Simulation summary

wolframite-type ScNbO4 in P2/c, scandium interstitial by HSE06 => emission linewidth at 300 K for hole capture by the +2 charge state 0.67 eV
Mg1 S4 Zn3 in I-42m, aluminum-on-zinc substitution, Wyck. 2b, frac. coords. 0 0 0.5 by DD-RSH-CAM (remark: further charges may be stable) => (+1/-1) thermodynamic transition level above the valence band edge 4.34 eV, (+1/-1) thermodynamic transition level below the conduction band edge 0.07 eV